Computed values

When dissolved Rh in NiSi (Pnma) (rich limits set by the pure elements or spontaneous vacancies, ignoring other compounds) is calculated with optB86b-vdW on r²SCAN geometries (remark: the same calculation in r2SCAN missed its lab check; may not be converged with the cell's size; this route is in doubt), the equilibrium E_a for Si-vacancy-assisted diffusion from the ground-state site, Ni-rich is 2.57 eV and the activation energy for Si-vacancy-mediated diffusion at equilibrium under Si-rich conditions, referenced to the most stable site is 5.51 eV.
When Bi solute in TiSi2 (Cmcm) (rich limits from the elemental reference phases or the onset of spontaneous vacancy formation, neglecting secondary compound phases) is calculated with RPBE on r²SCAN geometries (remark: the same calculation in r2SCAN missed its lab check), the equilibrium E_a for Si-vacancy-assisted diffusion from the ground-state site, Ti-rich is 0.26 eV and the activation energy for Si-vacancy-mediated diffusion at equilibrium under Si-rich conditions, referenced to the most stable site is 0.95 eV.
We ran RPBE on r²SCAN geometries on Na solute in RhSi (Pnma) (rich limits from the elemental reference phases or the onset of spontaneous vacancy formation, neglecting secondary compound phases) (remark: the same calculation in r2SCAN missed its lab check; this route is in doubt) and found that its equilibrium E_a for Si-vacancy-assisted diffusion from the ground-state site, Rh-rich is 1.83 eV and its activation energy for Si-vacancy-mediated diffusion at equilibrium under Si-rich conditions, referenced to the most stable site is 4.66 eV.
When dissolved La in NbSi2 (P6222) (rich limits set by the pure elements or spontaneous vacancies, ignoring other compounds) is calculated with optB86b-vdW on r²SCAN geometries (remark: the same calculation in r2SCAN missed its lab check), the equilibrium E_a for Si-vacancy-assisted diffusion from the ground-state site, Nb-rich is 1.47 eV and the activation energy for Si-vacancy-mediated diffusion at equilibrium under Si-rich conditions, referenced to the most stable site is 4.07 eV.
When dissolved Be in ZrSi2 (Cmcm) (rich limits set by the pure elements or spontaneous vacancies, ignoring other compounds) is calculated with DFT (r2SCAN) (remark: this method missed its lab check), the equilibrium E_a for Si-vacancy-assisted diffusion from the ground-state site, Zr-rich is 1.62 eV and the activation energy for Si-vacancy-mediated diffusion at equilibrium under Si-rich conditions, referenced to the most stable site is 2.41 eV.